Calculations on NSe₂O (space group #2) with TASK yield an electron effective mass of 1.80 electron masses.